{"formula": "Mg2Ni3In", "sg": "P6_3/mmc", "case": "(11-20) face, 7.6 Å thick", "xc": "DFT-HSE06", "computed energy band gap [eV]": 0.00}